[DFT (PBEsol)] tetragonal LuO8ScV2 [I-4]: volume = 10.7 Å³ per atom
[PBEsol+D3(BJ)] RbBrF2 [R-3m]: E_form = -1.92 eV atom⁻¹
[optB86b-vdW] LuScHf2Ge8 [Cm]: E_form = -0.58 eV atom⁻¹
[HSE06 hybrid DFT] Ga5AlN6 [C222]: theoretical minimum direct band gap = 3.405 eV, reciprocal of the direction-averaged inverse hole effective mass = 0.457 m₀
[r2SCAN meta-GGA] SrNbNO2 [I4cm], +0.5% uniaxial strain along [110]: strain energy = 0.260 meV atom⁻¹, uniaxial stress (tension positive) = 1.231 GPa
[HSE06+D3] trigonal HfI6Ru [P-31m], +1.5% (0001) biaxial strain: cell parameter a = 7.468 angstrom, length of lattice vector c = 6.458 angstrom, ρ = 5.543 g/cm3, average nearest-neighbor distance ⟨dNN⟩ = 2.728 angstrom, minimum distance from Ru to its nearest neighbors = 2.715 angstrom, longest center-to-vertex distance in the Ru coordination polyhedron = 2.715 angstrom
[r2SCAN meta-GGA] trigonal Al2C4TiV5 [P3m1]: ρ = 5.015 g/cm3, average nearest-neighbor distance ⟨dNN⟩ = 2.142 angstrom, cell parameter a = 2.938 angstrom, length of lattice vector c = 17.93 angstrom, average distance from the V site to the atoms in its nearest-neighbour shell = 2.048 angstrom
[SevenNet-0 (machine-learned potential)] RbAsS2 [Cc]: minimum optical phonon frequency ω_min at the Γ point (imaginary modes negative) = 29.21 cm^-1
[DFT (PBEsol)] trigonal C2KNaPd [P3m1]: E_form = 0.10 eV atom⁻¹
[r2SCAN meta-GGA] rhombohedral ordered In0.6Al0.4P0.4Sb0.6 [R3m], (0001) in-plane biaxial strain of +3%, no out-of-plane cell relaxation: average nearest-neighbor distance ⟨dNN⟩ = 2.625 angstrom, minimum distance from In to its nearest neighbors = 2.585 angstrom, longest center-to-vertex distance in the In coordination polyhedron = 2.874 angstrom
[HISS] cubic W [Pm-3n]: theoretical energy band gap = 0.00 eV [experiment: band gap = 0 eV (β, a metal, no gap)]
[r²SCAN+SOC] tetragonal Hf2LiNZr [P4/mmm]: E_form = -0.60 eV atom⁻¹
[r2SCAN meta-GGA] TiAgNiAl [F-43m]: electronic density of states near the Fermi level (within about 0.2 eV) = 0.519 states/eV per atom, average vF = 3.394 10⁵ m/s, direction-averaged ωp = 3.351 eV, ρ0λ averaged over transport directions = 16.07 10⁻¹⁶ Ω m²
[DFT (PBEsol)] rhombohedral F6SnZn [R-3], (0001) in-plane biaxial strain of +3%, no out-of-plane cell relaxation: minimum optical phonon frequency ω_min at the Γ point (imaginary modes negative) = 80.68 cm^-1, one-third of the trace of the high-frequency dielectric tensor = 2.334, n∞ (orientational average) = 1.528, birefringence Δn (ne − no) = 0.009
[HSEsol] monoclinic Al2As4In4NSb [Pm]: volume = 24.3 Å³ per atom
[DFT (PBEsol)] orthorhombic Cs2S2Se [Cmc2_1]: volume = 33.2 Å³ per atom